Simulation summary

| Compound | Symmetry | System | Method | Remark | Result |
|---|---|---|---|---|---|
| thermal ALD of TiSi2 on Si/Ti-terminated C54-TiSi2(131) (axes a < b < c) from TiCl4, then SiCl4, then H2 | - | doses: 10 Pa for 2 s then 100 Pa for 10 s then 100 Pa for 10 s, with 5 s purges | a mean-field microkinetic model on rev-vdW-DF2 (worse than guessing on published processes) | this model missed its lab check; some by-products' volatility is assumed; etching; that may be false, as this functional puts deposition too far uphill | net Si growth per cycle at 400 °C -0.35 atoms/nm²; net Ti growth per cycle at 400 °C -0.17 atoms/nm² |
| glassy ZnSnO₃ | - | reaction Zn-O + H2 → Zn-H + H-O of one molecule with one Zn-O bond, at one 2 Å bond picked for a low transition state, with the attacked Zn bonded to 4 O, and the leaving O to 1 Zn and 2 Sn at angles of 102° and 117° to the bond, at the transition state | r²SCAN+rVV10 | a learned potential made the glass; other bonds change too; reducing the cations instead may be far more favourable | Bader charge on Zn at the site of attack 1.24 e; leaving O Bader charge -1.28 e; Bader charge on the attacking H atom of the molecule -0.27 e; atoms-in-molecules (AIM) net charge of the transferred hydrogen 0.34 e |
| In-Ga-Zn oxide (amorphous, 1:3:6 metal atomic ratio) | - | In atom (bonded to 5 O; 3.99 Å from the defect) at an O vacancy (charge 0; the missing O was bonded to 1 In, 1 Ga and 2 Zn; nearest metals In at 1.6 Å, Ga at 1.9 Å, Zn at 2.1 Å, Zn at 2.1 Å and Zn at 3.5 Å) | LAK on r²SCAN geometries | such values missed their lab check, which had only other elements; a learned potential made the glass | indium-115 quadrupolar coupling C_Q 160 MHz |
| gaseous SiH2Et | - | name: ethyldihydridosilicon | binary-encounter-Bethe (BEB) theory on G0W0 levels//ωB97X-D3(BJ) | not checked against measurements | electron-impact total ionization cross section (TICS) at 70 eV 10.5 Å²; electron-impact total ionization cross section (TICS) at 100 eV 9.96 Å²; electron-impact total ionization cross section (TICS) at 200 eV 7.55 Å²; electron-impact total ionization cross section (TICS) at 500 eV 4.27 Å²; electron-impact total ionization cross section (TICS) at 1000 eV 2.55 Å² |
| titanium nitride | Fm3̄m, #225 | ordered alloy formed by replacing 1 out of every 8 Ti atoms with Al, neutral Ti7AlN8 cell of symmetry Fm-3m, in tension along [100], other stresses relaxed | r²SCAN | - | transverse strain along [010] at 15% tensile strain -2.2 %; transverse strain along [010] at 17.5% tensile strain -2.5 %; transverse strain along [010] at 20% tensile strain -2.7 % |
| gaseous TeMe(NiPr2) | - | name: (diisopropylamido)(methyl)tellurium | binary-encounter-Bethe (BEB) theory on Hartree-Fock orbitals with an ωB97M-V threshold | not checked against measurements | electron-impact ionisation rate coefficient for Maxwellian electrons at kT = 2 eV 1.3e-15 m³/s; electron-impact ionisation rate coefficient for Maxwellian electrons at kT = 3 eV 7.6e-15 m³/s; electron-impact ionisation rate coefficient for Maxwellian electrons at kT = 5 eV 4.1e-14 m³/s; electron-impact ionisation rate coefficient for Maxwellian electrons at kT = 10 eV 1.9e-13 m³/s |
| reaction AlH(N(CH3)3)* → Al(N(CH3)3)* + H* on Al/Cu-terminated η2-CuAl(001) (axes b < c < a) | - | - | RPBE//rev-vdW-DF2 | - | activation barrier relative to the adsorbed reactant 0.62 eV |
| reaction Ir(MeCp)(cod)* + O* → Ir(cyclo[CCH2CH2CHCHCH2CH2CH])(MeCp)* + OH* on Ir(211) precovered with 7.7 O per nm² | - | 1.82 nm² cell, cod: 1,5-cyclooctadiene | optB88-vdW//rev-vdW-DF2 | the same calculation in rev-vdW-DF2 missed its lab check on clean surfaces' barriers; it binds differently on the clean surface; the clean surface's cell may differ in width | ΔEa,app (covered − clean), with gas-phase reference states 2.67 eV |
| α-cristobalite SiO₂(101) with single silanols (one OH per surface Si) at 4.9 per nm² | - | reaction O-VCl3* + H2O + H2O → O-VCl2(OH)* + HCl + H2O (co-reactant's ligand exchange; following O-H* + VCl4 → O-VCl3* + HCl; the grafted V is bonded to one O and one OH of the surface), 1.63 nm² simulation cell | transition-state theory on HSE06-D3(BJ)//r²SCAN+rVV10 with a CCSD(T) cluster correction | r2SCAN+rVV10 missed its lab check on barriers; the products lie above the transition state | log10(k/s⁻¹) from the adsorbed state at 100 °C 0.1; log10(k/s⁻¹) from the adsorbed state at 200 °C 2.6; log10(k/s⁻¹) from the adsorbed state at 300 °C 4.3; log10(k/s⁻¹) from the adsorbed state at 400 °C 5.4 |
| a-InZnO (In:Zn = 1:1) | - | Zn atom (bonded to 4 O; 3.52 Å from the defect) at an O vacancy with one H 2.2 Å away (charge -1; as H on metal; the missing O was bonded to 2 In and 1 Zn; the metals nearest to the vacant site are Zn at 1.7 Å, In at 1.7 Å, In at 1.9 Å, Zn at 3.1 Å and Zn at 3.5 Å) | r²SCAN | such values missed their lab check; a learned potential made the glass; it may ionize in a larger cell; metals trap two of the electrons, and in HSE06 such forms are almost never as stable as charge +1 | ⁶⁷Zn NMR quadrupolar coupling parameter C_Q 43.7 MHz; electric-field-gradient (EFG) asymmetry η 0.33 |
| parallel-plate capacitor of wurtzite-type Al₀.₆₇Sc₀.₃₃N(0001) with both Pt(111) plates grounded | - | 8 cation planes thick, ordered alloy with zigzag chains of the rarer cation, fcc Pt strained to fit the film, abrupt single-domain model, with Mo in place of the metal of the electrode's first plane at its top interface, polarized away from the top interface, planes counted from the interface that the polarization points away from | r²SCAN+rVV10 | not checked against measurements; an electrode reconstructed | plane-resolved DOS at E = EF in cation plane no. 1 0.035 per eV per cation; plane-resolved DOS at E = EF in cation plane no. 2 0.0035 per eV per cation; plane-resolved DOS at E = EF in cation plane no. 3 0.00047 per eV per cation; plane-resolved DOS at E = EF in cation plane no. 4 5.9e-05 per eV per cation; plane-resolved DOS at E = EF in cation plane no. 5 0.00025 per eV per cation; plane-resolved DOS at E = EF in cation plane no. 6 0.00057 per eV per cation |
| corundum (alumina) | - | complex of a Zn dopant on an Al site and a C dopant on an Al site, charge +3, spin 3/2, about C3 symmetry, nucleus: Al with 6 O at 1.84 to 2.00 Å, 1.86 Å from the atom with the most spin, mean of 3 alike | HSE | a state with opposed spins is lower; the ground state is unsure | e²qQ/h of ²⁷Al 2.21 MHz; EFG asymmetry (Vxx − Vyy)/Vzz 0.68; net unpaired spin inside the atomic Voronoi polyhedron -0.005 electrons; atomic s spin population ρs (PAW sphere) -0.002 electrons; local p-channel spin population (PAW-sphere projection) -0.004 electrons |